First-principles data

wurtzite GaN [P63mc], Be on Ga's site next to Mn on Ga's site, charge -1, spin 2, about Cs symmetry, nucleus: N with 1 Be at 1.83 Å, 1 Mn at 1.92 Å and 2 Ga at 1.97 Å, 1.92 Å from the atom with the most spin
functional: HSE06 hybrid DFT
principal component of A(¹⁴N) with the smallest absolute value: -0.98 MHz
intermediate-magnitude principal value of the ¹⁴N hyperfine tensor: -1.24 MHz
principal ¹⁴N hyperfine coupling constant of largest magnitude: -7.71 MHz
core contribution to A<sub>iso</sub>(¹⁴N): 1.55 MHz

HfZrO<sub>4</sub> [#7], La–N complex (La<sub>Hf</sub>–N<sub>O</sub>), polar orthorhombic phase, Hf and Zr in alternate (001) planes, charge +1, spin 1/2, on the O site with 2 Hf and 2 Zr at a mean 2.19 Å, about C1 symmetry, nucleus: N with 1 O at 1.36 Å, 1 Hf at 2.15 Å, 1 Zr at 2.15 Å and 1 La at 2.64 Å, part of the defect and with the most spin
functional: HSE06 hybrid DFT
remark: this charge is never the stable one
principal component of A(¹⁴N) with the smallest absolute value: -10.0 MHz
intermediate-magnitude principal value of the ¹⁴N hyperfine tensor: -12.4 MHz
principal ¹⁴N hyperfine coupling constant of largest magnitude: 94.9 MHz
core contribution to A<sub>iso</sub>(¹⁴N): -35.3 MHz

h-BN [P63/mmc], Be on B's site next to C on N's site, at the measured lattice, charge 0, spin 1, about C2v symmetry, nucleus: N with 3 B at 1.44 to 1.46 Å, 2.4 Å from the atom with the most spin, mean of 2 alike
functional: HSE06 hybrid DFT
remark: the ground state is unsure
principal component of A(¹⁴N) with the smallest absolute value: 4.66 MHz
intermediate-magnitude principal value of the ¹⁴N hyperfine tensor: 7.37 MHz
principal ¹⁴N hyperfine coupling constant of largest magnitude: 9.06 MHz
core contribution to A<sub>iso</sub>(¹⁴N): -2.06 MHz

AlN, Li–O complex (Li<sub>Al</sub>–O<sub>N</sub>), charge +1, spin 1, about Cs symmetry, nucleus: N with 4 Al at 1.88 to 1.90 Å, 2.93 Å from the atom with the most spin, mean of 2 alike
functional: HSE06 hybrid DFT
principal component of A(¹⁴N) with the smallest absolute value: 0.11 MHz
intermediate-magnitude principal value of the ¹⁴N hyperfine tensor: 0.12 MHz
principal ¹⁴N hyperfine coupling constant of largest magnitude: 3.67 MHz
core contribution to A<sub>iso</sub>(¹⁴N): -1.10 MHz

m-ZrO<sub>2</sub>, N–Nb complex (N<sub>O</sub>–Nb<sub>Zr</sub>), charge +1, spin 1/2, on the O site with 3 Zr at a mean 2.09 Å, about C1 symmetry, nucleus: N with 1 Nb at 2.02 Å and 2 Zr at 2.19 to 2.25 Å, part of the defect and with the most spin
functional: HSE06 hybrid DFT
remark: this charge is never the stable one
principal component of A(¹⁴N) with the smallest absolute value: -17.1 MHz
intermediate-magnitude principal value of the ¹⁴N hyperfine tensor: -17.7 MHz
principal ¹⁴N hyperfine coupling constant of largest magnitude: 90.9 MHz
core contribution to A<sub>iso</sub>(¹⁴N): -37.4 MHz